* Sn3S5Se in P3m1: PBE+D3(BJ) electron effective mass 0.37 m_e
* In$_6$AsPO$_8$ in P23: DFT (PBEsol) (remark: doubtful: the gap is so narrow that the bands may be inverted) electron effective mass 0.15 m_e
* KLaSn$_2$O$_6$ in I-42m, -0.75% biaxial strain in the (001) plane: PBEsol+D3 electron effective mass 0.29 m_e
* Pb6SnS7 in R-3: DFT (PBE) (remark: doubtful) electron effective mass 0.15 m_e
* Cu2GaAlSe4 in I-4: DFT (PBE) electron effective mass 0.08 m_e
* tantalum(V) oxide in Pmm2: DFT (PBE) electron effective mass 0.57 m_e
* CdZnS$_2$ in P-4m2: DFT-LDA electron effective mass 0.14 m_e
* Al$_2$AsSb in P3m1: PBE+D4 electron effective mass 0.11 m_e